Calculated properties

La2Pd6B (R-3m) by HSE06 hybrid DFT (remark: doubtful: it includes the strain energy of another functional's geometry) → E_form -0.92 eV/atom
CsKAl2Te4 (C2) by PET-OMAD-S (machine-learned potential) → E_form -0.76 eV/atom